Q: What does r²SCAN+rVV10 give for a surface Ru atom (bonded to H, O and 9 Ru; 1.1 Å below the adsorbate-free surface's top heavy atom; one of 2 alike) beside adsorbed atomic H on Ru(0001) surface with a 1/4 ML p(2×2) oxygen adlayer in hcp hollow sites (adsorption density 0.99 nm⁻²)?
A: The Ru–H bond length is 1.87 Å, the Ru–O bond length is 2.01 Å, the shortest Ru–Ru bond length is 2.56 Å and the longest Ru–Ru bond length is 2.85 Å.

Q: What does r²SCAN+rVV10 give for a surface Ru atom (bonded to H, 6 Al and 4 Ru; level with the adsorbate-free surface's top heavy atom) beside reacted HCOOH (split into CHO2 (on Al and Ru) and H (on Ru)) on pristine RuAl (110) facet (adsorption density 1.00 nm⁻²) (remark: other products may be lower)?
A: The Ru–H bond length is 1.85 Å, the distance from Ru to its nearest bonded Al neighbour is 2.57 Å, the length of the longest ruthenium–aluminum bond is 2.63 Å, the shortest Ru–Ru bond length is 2.93 Å and the longest Ru–Ru bond length is 3.03 Å.